formula, system, functional, d_min(Ni_ads-Ni_surf) [Å], minimum bond length from adsorbed-species oxygen to surface nickel [Å], longest C-C bond length in the adsorbate [Å], nickel–oxygen bond length in the adsorbate [Å], carbon–oxygen bond length in the adsorbate [Å], nickel–nitrogen bond length in the adsorbate [Å]
Ni(dmap)2 adsorbed on Al/Ni-terminated NiAl(110) precovered with 21.9 Ni per nm², "1.64 nm² cell, dmap: 1-dimethylamino-2-propoxide", rev-vdW-DF2, 2.52, 2.02, 1.52, 1.97, 1.45, 2.30